DFT results

Q: What does r2SCAN+rVV10 give for CuAl3 (space group P4/mmm)?
A: The crystal density is 4.13 g/cm³, the energy above the convex hull of competing phases is 57 meV per atom, the cohesive energy is 3.93 eV/atom and the DOS at E_F is 0.29 per eV per atom.

Q: What does isotropic Eliashberg theory in r2SCAN give for CaRh3B2 (space group P6/mmm)?
A: The T_c obtained from the isotropic Eliashberg equations with the r²SCAN functional is 0.0 K.

Task: estimate the r2SCAN meta-GGA result for HgPd2Se3 (space group P-3m1, trigonal).
Answer: minimum plasma frequency over polarization directions 1.48 eV and daylight transmittance at a film thickness of 200 nm 0.0 %

Q: What does r2SCAN meta-GGA give for BBeY (space group P63/mmc, hexagonal)?
A: The cell volume per atom is 14.3 Å³/atom.